## α-cristobalite SiO2 (101) with silanol number αOH = 4.9 nm⁻² (single silanols), N atom (in C6H19BHfN3O2; bonded to 2 C and Hf; one of 3 alike) of the adsorbed product of the step B-O-H* + Hf(NMe2)4 → B-O-Hf(NMe2)3* + HNMe2 (earlier: BCl3 binds at O-H and loses Cl as HCl, then H2O replaces the grafted group's Cl with OH, releasing HCl (twice)), surface coverage 0.61 nm⁻²
HSE06 ΔSCF on r2SCAN+rVV10 geometries results
remark: not checked against measurements; the product may have lower forms
shift of the nitrogen 1s binding energy from that of nitrogen bonded to 2 C and one Hf in tetrakis(dimethylamino)hafnium vapour: -0.03 eV